optB86b-vdW run on LaIBr2 (Cmc2_1, No. 36) finished: CBM effective mass = 2.12 mₑ
PBEsol run on Zn3ZrTi2N6 (P31m) (remark: doubtful) finished: CBM effective mass = 2.25 mₑ
LDA run on SnHgCs2Te4 (I-42m, No. 121) finished: CBM effective mass = 0.25 mₑ
r2SCAN run on NaIBr2 (P6_3/mmc, No. 194) finished: CBM effective mass = 0.44 mₑ
WC run on Sr3STe2 (P-3m1, No. 164) finished: CBM effective mass = 0.37 mₑ
PBEsol+D3(BJ) run on ordered Cd0.25Hg0.5Zn0.25S (R3m, No. 160) finished: CBM effective mass = 0.06 mₑ
r2SCAN run on NbY3O7 (Cmcm, No. 63) (remark: doubtful) finished: CBM effective mass = 1.91 mₑ
WC run on Na2LaBiTe2S2 (P2/m) (remark: doubtful) finished: CBM effective mass = 0.22 mₑ
HSE06 run on Mg4RbP2As (P4/mmm, No. 123) finished: CBM effective mass = 0.37 mₑ
HSE06 run on HgAu2SiS4 (I-42m, No. 121) finished: CBM effective mass = 0.13 mₑ
PBEsol run on SnInI3 (C2/m, No. 12) finished: CBM effective mass = 0.31 mₑ
mBEEF run on ScRbC2S2O4 (P-1, No. 2) finished: CBM effective mass = 1.11 mₑ